triclinic C6H5NO2 (P-1, no. 2), at 0.5 GPa by HSE06+D3 (remark: doubtful: two programs disagree under rVV10) -> length of lattice vector c 7.383 Å, ΔV/V0 -3.610 %
rhombohedral Hf4N3 (R-3m, no. 166), (0001) plane strained biaxially by -1.5% by WC -> density of states N(E) averaged over approximately EF ± 0.2 eV 0.433 states/eV per atom